Computed values

formula & system & method & remark & ⁶⁹Ga quadrupole coupling constant [MHz] & integrated spin magnetization in the atom's Voronoi volume [electrons] \\
\hline
gallium nitride (GaN) & fluorine–aluminum defect pair ($\mathrm{F_{i}}$–$\mathrm{Al_{Ga}}$), charge 0, spin 1/2, about Cs symmetry, nucleus: Ga with 4 N at 1.94 to 1.95 Å, 1.94 Å from the atom with the most spin, mean of 2 alike & PBEsol on HSE06 geometries & this charge is never the stable one & 16.9 & -0.004 \\